Computed values

Compound; Symmetry; Case; Functional; Remark; Highest phonon wavenumber at q = 0 (without LO–TO splitting) [cm⁻¹]
intermetallic Ni7Ag; Fm-3m, #225; in the Pd7Ag lattice; MACE-MPA-0 (machine-learned potential); without LO-TO splitting; 140